Simulation summary

## hexagonal AuZn₅ in P6̄2m, #189, -1.5% biaxial strain in the (0001) plane
hybrid DFT (HSE06) results
calculated band gap: 0.00 eV

## Zr2AuAg in P4/mmm, on the lattice of Zr2AuZn
hybrid DFT (HSE06) results
calculated band gap: 0.00 eV

## rhombohedral Ti₂Pt₂GeSi in R3m, #160
GW (G₀W₀@r²SCAN) results
calculated band gap: 1.35 eV

## orthorhombic Ca₃SnS₄ in Pmmm, #47, on the lattice of Ca3GeS4
TASK results
calculated band gap: 0.58 eV